Task: estimate the HSE06 hybrid DFT result for MgGeZn2SO3 (space group No. 25) (remark: doubtful: the cell and its end members may not have kept one structure).
Answer: ΔH_mix relative to MgGeZn2O4 (Pmm2) and MgGeZn2S4 (Pmm2) 31.39 meV per atom